We ran r²SCAN on the (001) face of Y8Al3AsO19 (P2_1, #4) and found that its specific surface energy is 1.2 J m-2. When Ti6MnCu4Cd2 (I4/mmm, #139) is calculated with r²SCAN, the volume is 15 Å³ per atom.